r2SCAN predicts that a Zn atom (bonded to 5 O; 2.71 Å from the defect) at interstitial H (charge +1; as a hydroxyl; nearest metals Ga at 2.4 Å, Zn at 2.4 Å, Zn at 2.5 Å, Ga at 2.6 Å and Zn at 2.7 Å) in a-Ga-Zn-O (cation ratio Ga:Zn = 1:5) (remark: not checked against measurements; a learned potential made the glass; without the cell's charged background, about 0.2 eV higher per unit of positive charge; with the core hole its sign may differ) has an initial-state Zn 1s core-level shift (CLS) from the mean Zn binding energy in the defect-free film of -0.20 eV and a Zn 1s binding energy shift without final-state effects, relative to the same atom in the absence of the defect of 0.17 eV. r2SCAN predicts that a Zn atom (neighbours O at 1.96, 1.97, 2.02 and 2.37 Å; H at 1.64 Å; nearest metal In at 2.97 Å; 1.64 Å from the defect) at interstitial H (charge -1; as H on metal; nearest metals Zn at 1.6 Å, In at 1.8 Å, Zn at 2.3 Å, Zn at 3.3 Å and In at 3.4 Å) in amorphous In-Zn oxide (In:Zn = 1:2) (remark: not checked against measurements; a learned potential made the glass; usually not the lowest form at this charge; without the cell's charged background, about 0.2 eV higher per unit of positive charge; with the core hole its sign may differ) has an initial-state Zn 1s core-level shift (CLS) from the mean Zn binding energy in the defect-free film of 0.22 eV and a Zn 1s binding energy shift without final-state effects, relative to the same atom in the absence of the defect of 0.04 eV.